* Fe3CrV4O16 (C2): a learned potential, harmonic, on a structure that the potential relaxed and DFT didn't lowest Γ-point optical phonon frequency from a machine-learned potential (negative if imaginary) 70 cm^-1, ML-potential frequency of the top Gamma-point phonon excluding the LO shift 947 cm^-1, minimum phonon frequency over cell-doubling q-points with a machine-learned interatomic potential (negative values denote imaginary frequencies) 57 cm^-1, MLIP minimum phonon frequency ω_min (negative if imaginary, otherwise 0) 0 cm^-1, highest phonon wavenumber calculated with a machine-learning force field 1025 cm^-1, average phonon frequency from a machine-learning interatomic potential 401 cm^-1
* O3 Si1 V1 (130) (C2/c): r2SCAN+U E_surf 1.5 J/m2